Computed values

Calculations on P-6m2 WN(0001) grown on R-3c GaF3(0001) with r2SCAN+rVV10 yield a shortest distance across the interface of 2.11 angstrom and an interface dipole potential step ΔV of -1.57 eV.
With r2SCAN+rVV10, we obtain for F-43m InAs(100) grown on P4/nmm ThOS(001) an interfacial work of separation of 0.32 J m-2, a shortest distance across the interface of 2.83 angstrom and an interface dipole potential step ΔV of -0.14 eV.
With r2SCAN+rVV10, we obtain for the Cu(111)/ReB2(11−20) interface an interfacial work of separation of 4.03 J m-2, a work of adhesion (capped at twice the metal surface energy) of 3.71 J m-2, a wetting angle of 0 deg and an equilibrium interfacial distance d_0 of 1.87 angstrom.
With r2SCAN+rVV10, we obtain for R-3m Sb(0001) on R-3m Bi2Se3(0001) (remark: this method failed a lab check: work of separation) an interfacial work of separation of 0.39 J m-2.
Calculations on Pm-3m NbIr3(110) on Fm-3m Co2FeAl(110) with r2SCAN+rVV10 yield an interfacial work of separation of 5.25 J m-2, a shortest distance across the interface of 2.48 angstrom and a work function of NbIr3 minus that of Co2FeAl of -0.27 eV.
Calculations on a film of ZrIr3 on AlSb(110) with r2SCAN meta-GGA yield a γ_int of 0.51 J m-2.
Calculations on P3121 GeO2(10-10) grown on P63/mmc Ru(10-11) with r2SCAN+rVV10 (remark: this method missed its lab check) yield a bulk static ε_r of the film material along the surface normal of 6.02 and a bulk ε_∞,zz of the film material (z along the film normal) of 2.99.
Calculations on R-3m Y2C(0001) grown on P3m1 CuScS2(11-20) with r2SCAN+rVV10 (remark: this method failed a lab check: work of separation) yield an interfacial work of separation of 1.83 J m-2.
Calculations on IrSn2 on β-Ga2O3(001) with r2SCAN with HSE06 band edges (remark: this method failed its lab check) yield a Schottky barrier Φ_n of 1.09 eV and a Schottky barrier Φ_p of 3.09 eV.
Calculations on I-42d CuAlTe2(110) grown on P-4m2 AlInAs2(100) [zincblende (110)], fit 3 with r2SCAN+rVV10 yield an interfacial work of separation of 0.60 J m-2, a minimum film–substrate interatomic distance of 2.32 angstrom and an interfacial dipole shift of -0.10 eV.
Calculations on ZrGa2 on InP(001) with r2SCAN with HSE06 band edges (remark: this method failed its lab check) yield a Schottky barrier Φ_n of 0.33 eV and a Schottky barrier Φ_p of 1.01 eV.
With r2SCAN+rVV10, we obtain for C2/m TiO(201) on Cmcm BaCu4S3(011) a shortest distance across the interface of 1.97 angstrom and an interface dipole potential step ΔV of -1.23 eV.
With r2SCAN meta-GGA, we obtain for a film of HfN on CdTe(001) a γ_int of 0.94 J m-2.
With r2SCAN+rVV10 with HSE06 band edges, we obtain for Pm-3m PrMg(110) on Fm-3m NaI(110) (remark: this method failed a lab check: a barrier's change between two metals on one substrate; 4f levels left out) a Schottky barrier Φ_n of 0.99 eV and a Schottky barrier Φ_p of 3.48 eV.
With r2SCAN with HSE06 band edges, we obtain for a film of VPd2 on InP(100) (remark: this method failed its lab check) a Schottky barrier Φ_n of 0.45 eV and a Schottky barrier Φ_p of 0.89 eV.
Calculations on Pnma CaZrO3(100) on Im-3m W(110) with r2SCAN+rVV10 (remark: this method missed its lab check) yield a high-frequency relative permittivity ε_∞ of the film normal to the interface of 4.32.